formula	case	method	remark	mean ICOHP of the intact back bonds to Al before the modification (lifted surface Al bonded to 1 I of the added atoms) [eV]	mean ICOHP of the intact back bonds to Al after the modification (lifted surface Al bonded to 1 I of the added atoms) [eV]
initially clean Al(100) after adsorption of 6.3 I atoms per nm²	1.27 nm² slab cell	r²SCAN+rVV10	a rebuilt layer, which a real surface needn't reach; from a provisional projection	-2.58	-2.47